First-principles data

1. hexagonal Si3N4 (10-10) on top of rhombohedral Sb2Te3 (0001): r²SCAN+rVV10 work per unit area to separate the interface into two free surfaces 0.758 J/m^2, shortest film–substrate distance 2.08 Å, potential step due to the interface dipole 1.66 eV
2. PaKN2 (R-3m), partner: Mg(0001): r²SCAN+rVV10 interfacial adhesion work W_adh with Mg(0001) at the r²SCAN+rVV10 level 0.43 J/m^2, Wad/W_coh with Mg(0001) (r²SCAN+rVV10) 0.30, excess energy per unit area of the interface with magnesium (0001) at the r²SCAN+rVV10 level 1.10 J/m^2
3. orthorhombic Hf3AlN (001) on top of cubic C (111): r²SCAN+rVV10 shortest film–substrate distance 1.99 Å
4. P4/nmm LaOF(100) on I-42d CuInS2(110): r²SCAN+rVV10 work per unit area to separate the interface into two free surfaces 1.22 J/m^2, shortest film–substrate distance 2.01 Å, potential step due to the interface dipole -2.67 eV